r²SCAN+rVV10 predicts that Ti5NbC3 (space group C2/m) has a magnetic moment per atom of 0.00 Bohr magnetons per atom.
r²SCAN gives orthorhombic Zn2PtBa (space group Cmcm) a magnetic moment per atom of 0.00 Bohr magnetons per atom.
HSEsol predicts that orthorhombic TiBi2O5 (space group Cmc2_1) has a magnetic moment per atom of 0.00 Bohr magnetons per atom.
r²SCAN predicts that rhombohedral VCe6O12 (space group R-3) has a magnetic moment per atom of 0.26 Bohr magnetons per atom.
r²SCAN gives rhombohedral NbZrC2 (space group R-3m) a magnetic moment per atom of 0.00 Bohr magnetons per atom.
r²SCAN gives tetragonal Sn2Ni2La (space group I4/mmm) a magnetic moment per atom of 0.00 Bohr magnetons per atom.
r²SCAN gives In5P3S3 (space group Cm) a magnetic moment per atom of 0.00 Bohr magnetons per atom.
r²SCAN+rVV10 predicts that Tl2CdSnTe4 (space group I-42m) has a magnetic moment per atom of 0.00 Bohr magnetons per atom.
r²SCAN gives LuAM (Al2Lu4O9) a magnetic moment per atom of 0.00 Bohr magnetons per atom.
r²SCAN gives orthorhombic RhMg2Ce (space group Cmcm) (remark: the magnetic order is undecided) a magnetic moment per atom of 0.02 Bohr magnetons per atom.
HSE06 gives monoclinic Hg3SeS2 (space group C2) a magnetic moment per atom of 0.00 Bohr magnetons per atom.
r²SCAN predicts that monoclinic Ru2GeP (space group P2_1/c) has a magnetic moment per atom of 0.00 Bohr magnetons per atom.
r²SCAN+rVV10 gives orthorhombic NaB3H8 (space group Pmn2_1) a magnetic moment per atom of 0.00 Bohr magnetons per atom.
r²SCAN predicts that gamma-Nb5Si3 has a magnetic moment per atom of 0.00 Bohr magnetons per atom.
r²SCAN+rVV10 predicts that Y2AuIn (space group Fm-3m) has a magnetic moment per atom of 0.00 Bohr magnetons per atom.
r²SCAN predicts that orthorhombic Pt4Mo (space group Immm) has a magnetic moment per atom of 0.00 Bohr magnetons per atom.
r²SCAN gives CuGaTeS (space group I212121) a magnetic moment per atom of 0.00 Bohr magnetons per atom.
r²SCAN+rVV10 predicts that rhombohedral ZnCdTeS (space group R3m) has a magnetic moment per atom of 0.00 Bohr magnetons per atom.
r²SCAN gives orthorhombic Hg5Tm (space group Cmmm) (remark: 4f moments left out) a magnetic moment per atom of 0.00 Bohr magnetons per atom.
r²SCAN+U gives orthorhombic SnCr2TeO8 (space group Cmmm) a magnetic moment per atom of 0.00 Bohr magnetons per atom.
r²SCAN+rVV10 predicts that Zn2PtO4 (space group Imma) has a magnetic moment per atom of 0.00 Bohr magnetons per atom.
r²SCAN+rVV10 predicts that cubic Zr8C4N3 (space group P4_332) has a magnetic moment per atom of 0.00 Bohr magnetons per atom.
r²SCAN gives tetragonal ZnPt4Sc3 (space group P4/mmm) a magnetic moment per atom of 0.00 Bohr magnetons per atom.
r²SCAN predicts that Mg2ZrSn (space group Fm-3m) has a magnetic moment per atom of 0.47 Bohr magnetons per atom.